First-principles data

a free-standing (111) film of 6 cation layers cut from polar orthorhombic (Pca21) HfO2, polar axis c, with 1 × (OH⁻ added on the positive face and H⁺ added on the negative face), doped with 2 Gd for Hf and 1 O vacancy per 45 Å² cell, dopants in the outermost cation layer at the polarization's positive face | PBEsol on r2SCAN+rVV10 geometries (remark: not checked against measurements; includes a lasting rearrangement of the host) | energy to dissolve cubic bixbyite Gd2O3 in the host and precipitate monoclinic HfO2: -0.924 eV per Gd
free-standing ZrO2 slab (parent phase: monoclinic P21/c, orientation: (-111), cation layers: 6), with 2 H2O taken up on each face, doped with 2 Gd for Zr and 1 O vacancy per 44 Å² cell, dopants in the middle layers | LDA on r2SCAN+rVV10 geometries (remark: not checked against measurements) | energy to dissolve cubic bixbyite Gd2O3 in the host and precipitate monoclinic ZrO2: 0.560 eV per Gd